Calculated properties

Task: estimate the r²SCAN result for the lanthanum zinc germanide LaZnGe (I4_1md).
Answer: energy above the convex hull 16 meV/atom, cohesive energy per atom 3.88 eV atom⁻¹, N(EF) 0.40 per eV per atom, bare Sommerfeld coefficient 2.82 mJ/(mol K²) and density ρ 6.63 g/cm^3

Task: estimate the r2SCAN+rVV10 result for the barium strontium antimonide Ba3Sr2Sb3 (P6_3/mcm).
Answer: energy above the convex hull 9 meV/atom, cohesive energy per atom 3.61 eV atom⁻¹ and DFT+SOC formation energy -1.239 eV atom⁻¹

Q: What does r2SCAN+U give for the terbium vanadium oxide TbVO3 (P2_1/c) (remark: 4f levels left out)?
A: The energy above the convex hull is 0.0 meV/atom, the density ρ is 7.58 g/cm^3 and the total magnetic moment without the 4f contribution is 0.00 μB per formula unit.